Calculated properties

At the r²SCAN level, InPtSr3 (C2/m, No. 12) shows a bare plasma frequency ω_pl of 2.53 eV, an RMS Fermi velocity of 4.14 ×10⁵ m/s, a resistivity–mean free path product (ρλ) of 33.7 ×10⁻¹⁶ Ω m², a smallest intraband plasma frequency of 1.98 eV, a plasma frequency along the direction where it is highest of 3.17 eV and a ρλ along the most favorable axis of 23.9 ×10⁻¹⁶ Ω m². According to r²SCAN, Sr2AmSbO6 (P21/c) has an effective valence band density of states (300 K) of 1e+20 cm⁻³, a splitting between the top valence band and the next same-spin band of 0.02 eV and a depth of the opposite-spin valence-band top below the VBM of 2.58 eV. According to r2SCAN shifted to the HSE06 gap, MoGaO4F (P4/nmm, No. 129) has a long-wavelength limit of the optical refractive index n_∞ of 1.94, a high-frequency dielectric constant of 3.75, a n(589 nm) of 1.98, a Δn(λ → ∞) of 0.099, a birefringence value (Δn) at λ = 589 nm of 0.110 and an Abbe number of 30. At the HSE level, C12H28Cl2CuN4O10 (P-1, No. 2) shows a computed minimum direct energy gap of 4.40 eV.